Simulation summary

OH-covered a-SiO₂ with 4.1 OH sites per nm², reaction O-H* + SiMe(NMe2)3 → O-SiMe(NMe2)2* + HNMe2 (first ligand exchange), A_cell = 1.45 nm² by HSE06-D3(BJ)//r2SCAN+rVV10 (remark: r2SCAN+rVV10 missed its lab check on barriers; one patch of a glass that a learned potential made) → transition-state energy above the adsorbed reactants 0.99 eV, relative energy of the TS (separated reactants = 0) -0.37 eV, reverse barrier from the adsorbed products 1.62 eV, effective activation barrier E_eff (maximum height of any state above any preceding state, desorption included) 0.99 eV